Simulation summary

Crystal & Space group & Method & Result & experiment \\
\hline
Rb2Zn3Se4O12 & P2_1/c & r²SCAN & a-axis lattice constant 14.110 angstrom; unit-cell parameter b 7.082 angstrom; c lattice constant 14.855 angstrom; angle β between lattice vectors a and c 94.82 degrees & - \\
CuAl2-type FeGe2 & - & r²SCAN & a-axis lattice constant 5.911 angstrom; c lattice constant 4.918 angstrom & a = 5.911, c = 4.951 Å (CuAl2 type) \\